Simulation summary

PBEsol on HSE06 geometries gives Ga on Hf's site next to W on Hf's site in HfZrO4 (Pc) (polar orthorhombic phase, Hf and Zr in alternate (001) planes, charge 0, spin 1/2, about C1 symmetry, nucleus: Zr with 7 O at 2.02 to 2.32 Å, 3.46 Å from the atom with the most spin) (remark: hardly checked against measurements for such a metal; the isotropic part lacks core polarization) a ⁹¹Zr dipolar hyperfine term T (A∥ = a_iso + 2T) of 0.46 MHz. DFT-HSE06 gives a complex of a substitutional Y impurity at the Zr site and a substitutional La impurity at the Zr site in monoclinic zirconium(IV) oxide (P21/c) (charge -1, spin 1/2, about C1 symmetry, nucleus: Zr with 7 O at 2.05 to 2.25 Å, 3.07 Å from the atom with the most spin) (remark: this charge is never the stable one; the isotropic part lacks core polarization) a ⁹¹Zr dipolar hyperfine term T (A∥ = a_iso + 2T) of 0.21 MHz. r2SCAN on HSE06 geometries gives a vacancy on the Si sublattice in zirconium(IV) silicate (ZrSiO4) (I41/amd) (charge 0, spin 1, about C1 symmetry, nucleus: Zr with 8 O at 2.03 to 2.46 Å, 3.39 Å from the atom with the most spin) (remark: a lower, rearranged state exists; the state is in doubt; the isotropic part lacks core polarization; in a test radical the isotropic part was over 25% off the all-electron value) a ⁹¹Zr dipolar hyperfine term T (A∥ = a_iso + 2T) of -1.49 MHz. r2SCAN on HSE06 geometries predicts that a complex of a substitutional Zr impurity at the Si site and a substitutional As impurity at the Si site in alpha-quartz silicon(IV) oxide (P3221) (charge 0, spin 1/2, about C1 symmetry, nucleus: Zr with 5 O at 1.92 to 2.84 Å, part of the defect, 3.25 Å from the atom with the most spin) (remark: this charge is never the stable one; the isotropic part lacks core polarization; in a test radical the isotropic part was over 25% off the all-electron value) has a ⁹¹Zr dipolar hyperfine term T (A∥ = a_iso + 2T) of -0.22 MHz.